First-principles data

With PBEsol, we obtain for a hafnium titanate(001) slab (P2/c) (10.2 Å thin film) (remark: doubtful: it includes the strain energy of another functional's geometry) a specific surface energy of 1.29 J/m2.
Calculations on a CsCl-type LiAg(110) slab (Pm-3m) (6.7 Å thin film) with PBEsol (remark: doubtful: it includes the strain energy of another functional's geometry) yield a specific surface energy of 0.76 J/m2.
Calculations on an AgTlSe(010) slab (Pnma) (6.9 Å thin film) with PET-MAD-S 1.6 (machine-learned potential) yield a specific surface energy of 0.29 J/m2.
With PBE, we obtain for the (001) surface of rock-salt HfN (Fm-3m) (4.5 Å film) a specific surface energy of 1.51 J/m2.